At the r²SCAN level, CaGeP2 (I-42d, #122) shows a relative energy of the α-NaFeO2-type form of 272 meV per atom.
According to r²SCAN, CdGeBi2 (I-42d) has a relative energy of the α-NaFeO2-type form of 68 meV per atom.